r2SCAN+rVV10 gives Y3Se4 in C2/m an E_form of -2.1 eV atom⁻¹.

r2SCAN predicts that the 99Ru Mössbauer spectrum of Y3RuIn3Sn2 in P-62m has an isomer shift at Ru nuclei with respect to a metallic Ru absorber of -0.44 mm/s, a ruthenium nuclear quadrupole coupling e²Qq of 0.36 mm/s, a ruthenium electric field gradient (V_zz) of 4.58 ×10²¹ V/m² and an electric field gradient asymmetry η at the ruthenium nucleus of 0.00.

r2SCAN+rVV10 shifted to the HSE06 gap predicts that Cs3Cd2GeCl9 in P-3m1 has a calculated offset of the absorption onset above the band gap of 1.11 eV, a direct absorption onset at α = 10 μm⁻¹ of 3.62 eV, a 589 nm absorption coefficient due to k-conserving transitions of 0.00 per μm and an ideal solar conversion efficiency of a 0.5 micron thick PV cell without phonon-assisted absorption of 0.6 %.

r2SCAN+SOC predicts that KAuS3 in C2/c has an energy separation of the spin-split valence bands of 0.00 meV, a linear spin-splitting coefficient for holes of 0.00 eV Å, a conduction band spin-splitting energy of 0.00 meV and a coefficient α of the linear-in-k spin splitting in the conduction band of 0.00 eV Å.

r2SCAN gives hexagonal GdInO3 a density-of-states mass of conduction electrons of 0.30 m0, a conduction band effective density of states N_c at 300 K of 4.1e+18 cm⁻³, a spacing of the two lowest conduction bands in the spin channel of the CBM of 0.86 eV, an energy separation to the opposite-spin conduction band minimum of 0.03 eV, an effective mass of holes of 3.1 m0 and a valence band DOS mass of 5.0 m0.

r2SCAN gives Fe2Pd5Zn in Pbam, orthorhombic a Fe 3d electron count per atom (filled states) of 6.4, an occupied Fe 3d band centre relative to E_F of -3.90 eV, a Pd 4d electron count per atom (filled states) of 9.4, an occupied Pd 4d band centre relative to E_F of -3.15 eV, a Zn 3d electron count per atom (filled states) of 10 and an occupied Zn 3d band centre relative to E_F of -7.26 eV.

r2SCAN predicts that Ti6Rh5Zn in C2/m, monoclinic has a Ti 3d electron count per atom (filled states) of 2.8, an occupied Ti 3d band centre relative to E_F of -2.16 eV, a Rh 4d electron count per atom (filled states) of 8.3, an occupied Rh 4d band centre relative to E_F of -3.26 eV, a Zn 3d electron count per atom (filled states) of 9.9 and an occupied Zn 3d band centre relative to E_F of -7.42 eV.

r2SCAN+rVV10 shifted to the HSE06 gap gives GaS2 in P-1 a refractive index extrapolated to infinite wavelength of 2.34, an ion-clamped dielectric constant of 5.46, an optical constant n at 589 nm of 2.46, a long-wavelength refractive-index anisotropy of 0.249, a birefringence value (Δn) at λ = 589 nm of 0.242 and a direct absorption onset at α = 1 μm⁻¹ of 2.43 eV.

r2SCAN gives Ta3Mo2Au in P4/mmm, tetragonal a real part of the relative permittivity at 633 nm of 5.1 and an imaginary part of the dielectric function at 633 nm of 33.

r2SCAN+rVV10 predicts that Na3PaSe4 in Cmmm, orthorhombic has a Pa 6d electron count per atom (filled states) of 2.8, a Pa 5f electron count per atom (filled states) of 1.7, a mean energy of the filled protactinium 5f states measured from the valence band edge of -0.97 eV, a Se 4p electron count per atom (filled states) of 4.7 and a mean energy of the filled selenium 4p states measured from the valence band edge of -1.49 eV.

r2SCAN+rVV10 predicts that La5BiSe4 in Immm, orthorhombic has a modulus of elasticity in shear of 35.0 GPa, an elastic modulus (E) of 90.0 GPa, a Poisson's ratio of 0.28, a mass density of 6.80 g/cc, an inverse volume compressibility of 69.5 GPa and a universal elastic anisotropy index of 2.7.

r2SCAN+rVV10 gives CuSbTe in C2/m, monoclinic a real part of the relative permittivity at 633 nm of 18 and an imaginary part of the dielectric function at 633 nm of 12.

r2SCAN+U predicts that CaCoO3 in P-1, triclinic has a modulus of elasticity in shear of 43.8 GPa, an elastic modulus (E) of 112 GPa, a Poisson's ratio of 0.27, a mass density of 4.31 g/cc, an inverse volume compressibility of 64.6 GPa and a universal elastic anisotropy index of 3.0.

r2SCAN predicts that CaAu2Ge2 in I4/mmm, tetragonal has a calcium electric field gradient (V_zz) of -0.18 ×10²¹ V/m², an electric field gradient asymmetry η at the calcium nucleus of 0.00, an abs(C_Q) for Ca of 0.178 MHz, a highest NQR transition frequency for Ca of 0.038 MHz, a germanium electric field gradient (V_zz) of 1.89 ×10²¹ V/m² and an electric field gradient asymmetry η at the germanium nucleus of 0.00.

r2SCAN+rVV10 predicts that Cs5As2Br12 in R-3m has a Cs 5p electron count per atom (filled states) of 6.0, an occupied Cs 5p band centre relative to E_F of -7.16 eV, an As 4s electron count per atom (filled states) of 1.9, an occupied As 4s band centre relative to E_F of -9.98 eV, an As 4p electron count per atom (filled states) of 2.5 and a Br 4p electron count per atom (filled states) of 5.5.

r2SCAN+U+rVV10 shifted to the HSE06 gap predicts that MnV5Cl12 in C2/m, monoclinic has a direct absorption onset at α = 1 μm⁻¹ of 4.17 eV, a calculated offset of the absorption onset above the band gap of 0.23 eV, a direct absorption onset at α = 10 μm⁻¹ of 5.41 eV, a 589 nm absorption coefficient due to k-conserving transitions of 0.00 per μm and an ideal solar conversion efficiency of a 0.5 micron thick PV cell without phonon-assisted absorption of 0.0 %.